formula, symmetry, case, method, remark, result
monoclinic HfO₂, -, C incorporated on the O sublattice paired with an O-site vacancy, DFT (r2SCAN), -, "lowest energy found relative to the nearest pair (charge 0, 4.81 Å apart) 1.38 eV"
β-Ga₂O₃, C2/m, Be incorporated on the Ga sublattice paired with Ge incorporated on the Ga sublattice, DFT (r2SCAN), -, "lowest energy found relative to the nearest pair (charge 0, 4.34 Å apart) 0.16 eV"
wurtzite AlN, P6₃mc, Ga incorporated on the Al sublattice paired with O incorporated on the N sublattice, DFT (r2SCAN), -, "lowest energy found relative to the nearest pair (charge +1, 3.08 Å apart) 0.01 eV; lowest energy found relative to the nearest pair (charge +1, 3.64 Å apart) 0.00 eV; lowest energy found relative to the nearest pair (charge +1, 4.37 Å apart) -0.02 eV"
4H-SiC, P6₃mc, B incorporated on the Si sublattice paired with P incorporated on the Si sublattice, DFT (r2SCAN), -, "lowest energy found relative to the nearest pair (charge 0, 4.36 Å apart) 0.14 eV"
wurtzite ZnO, P63mc, Cl on O's site next to a vacancy of O, DFT (r2SCAN), -, "lowest energy found relative to the nearest pair (charge +3, 4.56 Å apart) -0.16 eV"
baddeleyite (ZrO₂), -, La incorporated on the Zr sublattice paired with Sr incorporated on the Zr sublattice, DFT (r2SCAN), -, "lowest energy found relative to the nearest pair (charge -3, 4.56 Å apart) -0.01 eV"
B3 AlAs, -, Al-site vacancy paired with an As-site vacancy, DFT (r2SCAN), -, "lowest energy found relative to the nearest pair (charge 0, 4.71 Å apart) 1.93 eV"
zinc-blende GaSb, F-43m, Be incorporated on the Ga sublattice paired with Be incorporated on the Ga sublattice, DFT (r2SCAN), -, "lowest energy found relative to the nearest pair (charge -2, 6.13 Å apart) -0.09 eV"
diamond-cubic Ge, Fd-3m, C on Ge's site next to Ga on Ge's site, DFT (r2SCAN), -, "lowest energy found relative to the nearest pair (charge -1, 4.01 Å apart) 0.28 eV; lowest energy found relative to the nearest pair (charge -1, 4.71 Å apart) 0.35 eV; lowest energy found relative to the nearest pair (charge -1, 5.68 Å apart) 0.32 eV"
alpha-Al₂O₃, R-3c, Hf incorporated on the Al sublattice paired with Zr incorporated on the Al sublattice, DFT (r2SCAN), -, "lowest energy found relative to the nearest pair (charge +2, 3.85 Å apart) 0.17 eV"
wurtzite GaN, P63mc, As on N's site next to a vacancy of Ga, DFT (r2SCAN), As_N–v_Ga can rearrange into a lower defect, "lowest energy found relative to the nearest pair (charge -3, 3.23 Å apart) 1.51 eV; lowest energy found relative to the nearest pair (charge -3, 3.73 Å apart) 1.76 eV; lowest energy found relative to the nearest pair (charge -3, 3.74 Å apart) 1.73 eV; lowest energy found relative to the nearest pair (charge -3, 4.54 Å apart) 1.71 eV"
zinc-blende GaP, F-43m, N incorporated on the P sublattice paired with Zn incorporated on the Ga sublattice, DFT (r2SCAN), -, "lowest energy found relative to the nearest pair (charge -1, 4.52 Å apart) 0.20 eV"